DFT results

* magnesium selenide (P63mc, hexagonal): r2SCAN+D4 cell volume per atom 26.0 Å³/atom
* RuNiGeSi (Pmn21), -2% uniaxial strain along [100]: MACE-MPA-0 (machine-learned potential) cell volume per atom 13.7 Å³/atom